Calculated properties

crystal; case; functional; remark; shortest Ti-Si bond distance [angstrom]; maximum Ti–Si bond length [angstrom]; Ti–Cl bond length to the adsorbate [angstrom]
bare C54-phase TiSi2(001); "surface Ti atom (bonded to 8 Si, and to Cl of the adsorbate; level with the adsorbate-free surface's top heavy atom; one of 2 alike) beside intact adsorbed SiCl4, surface concentration Γ = 0.64 nm⁻²"; r²SCAN+rVV10; "the thin slab distorts; the surface is metastable, as it has a lower form; at best metastable, as a reacted form is lower"; 2.54; 2.83; 2.82